Compound; Symmetry; Case; Theory; Remark; Lowest Γ-point phonon frequency excluding acoustic modes (imaginary reported as negative) [cm^-1]
As; Cmce; at 2 GPa; r2SCAN+rVV10; doubtful: it relaxed to a cell whose proportions differ from the given one's by over 8%; 36.00